Computed values

Sc₂AlB₆ (space group Pbam, No. 55) was studied in r2SCAN, where its average Bader charge of Sc equals 1.61 e, its average Bader charge of Al equals 2.25 e and its average Bader charge of B equals -0.91 e. Fe₅Co₆Ge (space group Immm, No. 71) was studied in r2SCAN, where its average Bader charge of Fe equals 0.31 e, its average Bader charge of Co equals -0.23 e and its average Bader charge of Ge equals -0.20 e.